Sn3GeSi10 (space group R3m, rhombohedral) by r2SCAN-L => calculated band gap 0.27 eV
ordered Sr0.25Ca1.75Ni (space group P1, triclinic), biaxial ε∥ = +1.5%, (100) plane by MACE-MPA-0 (machine-learned potential) => volume 30.5 Å³/atom
ordered Ba0.5Sr0.5PtSi (space group P-6m2, hexagonal) by PET-OMAD-S (machine-learned potential) (remark: without LO-TO splitting) => highest zone-center phonon frequency 336 cm-1
Co7Au (space group Fm-3m) by BEEF-vdW (remark: doubtful: the cell is unstable against strain in DFT) => shear modulus (Hill average) 74.84 GPa, Young's modulus (Hill average) 196.4 GPa, elastic constant C11 224.9 GPa, elastic constant C12 149.6 GPa, elastic constant C44 118.1 GPa, Poisson's ratio (Hill average) 0.313
Mg2HfAl (space group P4/mmm, tetragonal), same cell size and shape as Mg2HfIn by hybrid DFT (HSE06) => density of states within about 0.2 eV of the Fermi level 0.330 states/eV per atom, mean Fermi velocity 6.632 10⁵ m/s
ThPb (space group I41/amd, tetragonal) by WC (remark: doubtful: it includes the strain energy of another functional's geometry) => energy relative to the P4/mmm structure 52.22 meV/atom
WMo2S2Se2Te2 (space group P3m1), -3% biaxial strain in the (0001) plane, other dimensions held by PET-OMat-S+D3(BJ) (machine-learned potential) => energy relative to the unstrained cell 28.04 meV/atom, mean in-plane stress, positive in tension -7.464 GPa
NbW7 (space group P4/mmm, tetragonal), +2.4% [110] uniaxial strain by DFT (r2SCAN) => density of states within about 0.2 eV of the Fermi level 0.340 states/eV per atom, energy relative to the unstrained cell 11.97 meV/atom, uniaxial stress, positive in tension 9.728 GPa